Compound  Space group  Case  Functional  Remark  Result
ZnNi(CN)4  P42/mcm  valence-band holes  r2SCAN with spin–orbit coupling  The holes are so heavy that they may hop rather than move in bands, which the calculation assumes  thermoelectric power at 300 K and a carrier density of 1e+18 cm⁻³ 805 μV K⁻¹; thermoelectric power at 300 K and a carrier density of 1e+19 cm⁻³ 607 μV K⁻¹; thermoelectric power at 300 K and a carrier density of 1e+20 cm⁻³ 408 μV K⁻¹; thermoelectric power at 300 K and a carrier density of 1e+21 cm⁻³ 205 μV K⁻¹
Fe(SeO4)F  P-1  T = 300 K  r2SCAN+U  -  intragrain lattice thermal conductivity along a for a grain size of 100 nm 2.8 W/m-K; b-axis lattice thermal conductivity of a single 100 nm grain 2.6 W/m-K; lattice thermal conductivity along the c axis within a single 100 nm grain 3.0 W/m-K
aluminum chromium sulfide (Al3CrS6)  R3  T = 300 K  DFT (r2SCAN)  -  median free path ℓ of the phonons that carry heat 33 nm; median group velocity of heat-carrying phonons 3.9 km/s; median phonon scattering time for heat-carrying modes 7.5 ps
lacroixite (NaAl(PO4)F)  -  valence-band holes  r2SCAN with spin–orbit coupling  -  thermoelectric power at 900 K and a carrier density of 1e+18 cm⁻³ 810 μV K⁻¹; thermoelectric power at 900 K and a carrier density of 1e+19 cm⁻³ 612 μV K⁻¹; thermoelectric power at 900 K and a carrier density of 1e+20 cm⁻³ 414 μV K⁻¹; thermoelectric power at 900 K and a carrier density of 1e+21 cm⁻³ 219 μV K⁻¹
molybdenum selenide (MoSe2)  P-6m2  -  r2SCAN and r2SCAN+rVV10  signs depend on the cell's orientation  ionic part of the EO coefficient r22 -0.04 pm/V
η-carbide Nb3Cr3C  -  -  r2SCAN with spin–orbit coupling  The undoped crystal's own electrons and holes change the coefficient by 10 μV/K or more up to 10²¹ per cm³ at 300 K, up to 10²¹ at 600 K and up to 10²¹ at 900 K, and the second set's often at heavier doping and lower temperature too. Those values, of which some even have their sign reversed, hang on the overlap, and on giving electrons and holes the same relaxation time. r2SCAN can close a real gap. HSE06 gives these bands no gap  electrical conductivity per relaxation time σ/τ of the undoped material at 300 K 23 ×10¹⁸ per Ω m s; electrical conductivity per relaxation time σ/τ of the undoped material at 600 K 28 ×10¹⁸ per Ω m s; electrical conductivity per relaxation time σ/τ of the undoped material at 900 K 32 ×10¹⁸ per Ω m s
Tm-Au-Sn compound Tm2Au2Sn  P42/mnm  -  DFT (r2SCAN)  -  λep 0.41; Σλ_ν/λ for the three lowest phonon branches (ν = 1–3) 19 %; critical temperature for superconductivity with the 4f electrons treated as nonmagnetic 0.17 K; superconducting transition temperature from an anisotropic calculation without 4f moments 0.39 K; McMillan superconducting critical temperature in the absence of 4f moments 0.19 K; superconducting Tc^AD with 4f magnetism ignored 0.19 K
bismuth scandium sulfide (BiScS3)  P21/m  T = 600 K  r2SCAN+rVV10  -  third-order anharmonic force in classically sampled thermal configurations as a percent of the harmonic force 27; 4ph percentage of the scattering rate of heat-carrying modes 15; percentage of lattice thermal conductivity from wave-like tunnelling 17
zircon-type ThGeO4  -  T = 600 K  DFT (r2SCAN)  -  lattice component of thermal conductivity (κl) 5.5 W/m-K; κL (isotopically pure) 5.5 W/m-K; κ_lat (grain size 100 nm) 4.0 W/m-K; lattice contribution to the thermal diffusivity 2.1 mm²/s; heat capacity at constant volume (Cv) 2.65 MJ/(m³ K); Cv-weighted anharmonic phonon linewidth as % of frequency 2.9
Cu3VTe3Se  R3m  -  DFT (r2SCAN)  -  rms vibrational amplitude of copper in the c direction at 298 K 0.121 Å; root-mean-square displacement of copper perpendicular to the c axis at 298 K 0.118 Å; rms vibrational amplitude of vanadium in the c direction at 298 K 0.092 Å; root-mean-square displacement of vanadium perpendicular to the c axis at 298 K 0.088 Å; rms vibrational amplitude of tellurium in the c direction at 298 K 0.108 Å; root-mean-square displacement of tellurium perpendicular to the c axis at 298 K 0.102 Å
langasite-type Ca3Ga3TaSi2O14  -  -  DFT (r2SCAN)  signs depend on the cell's orientation  clamped-ion electro-optic coefficient r11 0.35 pm/V; clamped-ion electro-optic coefficient r41 0.00 pm/V
LiNbO3-type ZnSnO3  R3c  -  DFT (r2SCAN)  -  largest longitudinal piezoelectric stress constant 0.85 C m⁻²; largest longitudinal piezoelectric modulus d 3.2 pC/N; maximum shear piezoelectric charge constant 5.8 pC/N; magnitude of the hydrostatic piezoelectric coefficient dh 3.8 pC/N; largest longitudinal open-circuit electric field per unit uniaxial stress 22.9 mV m/N; max. thickness-mode k² 1.6 %